Simulation summary

Formula & Symmetry & Case & Method & Remark & Result \\
\hline
CuCdZnAlTe4 & I-4 & - & r2SCAN & - & mean atomic volume 30 A^3/atom \\
Ta2W2B & Cmcm & - & r2SCAN & - & magnetic moment per atom 0.0 μB/atom \\
La$_{2}$(SeO$_{3}$)$_{3}$ & Pnma, No. 62 & - & r2SCAN & - & magnetic moment per atom 0.0 μB/atom \\
Y3N2S & P-3m1 & (01-12) surface & PBEsol & - & work function 2.1 eV \\
MgTi(BO3)2 & R-3 & - & r2SCAN & - & magnetic moment per atom 0.0 μB/atom \\
Ba$_{2}$TiPoO$_{6}$ & R3, No. 146 & - & HSE06 & - & calculated band gap E$_{g}$ 3.8 eV \\
TlAg3In2S6 & C222 & - & r2SCAN+rVV10 & - & magnetic moment per atom 0.0 μB/atom \\
(13$\bar{4}$1) SrS$_{2}$O$_{6}$ surface & R$\bar{3}$m, No. 166 & - & r2SCAN & perhaps lowered by a distortion & surface energy 0.2 J m-2 \\